DFT results

| Formula | Space group | System | Functional | Remark | Result |
|---|---|---|---|---|---|
| Hg3SeTe2 | P3m1, no. 156 | fixed Cd3SeTe2 cell | HSE06 | - | calculated energy gap 0.00 eV |
| AuBaSi2P3 | P21/m, no. 11 | - | MACE-MPA-0 (machine-learned potential) | - | G_VRH 14.11 GPa; Hill Young's modulus EH 37.49 GPa; νH 0.328; longitudinal acoustic velocity (polycrystalline average) 3.397 km s⁻¹; vt (polycrystal) 1.718 km s⁻¹; Debye temperature from elastic constants 198.8 K |
| Ni3Mg2Si Laves phase | - | - | PET-OMat-S (machine-learned potential) | - | ΔHf -0.46 eV per atom |
| Sr2NiP | Amm2 | on the lattice of Ca2NiP | r²SCAN | - | e-ph coupling constant 0.394; mean free path le of conduction electrons at 300 K 3.790 nm |
| Pd2HgCu3 | P4/mmm | - | PBEsol | without LO-TO splitting | highest-frequency Γ mode without LO–TO splitting 215 1/cm |
| Ir2CaGe2 | Fmmm, no. 69 | - | MS-PBEl | - | volume per atom 17.9 Å³ per atom |
| InPtRu2 | I4/mmm, no. 139 | - | r²SCAN | - | volume per atom 15.4 Å³ per atom |
| CaS3 | P-421m | - | optB88-vdW | - | volume per atom 20.4 Å³ per atom |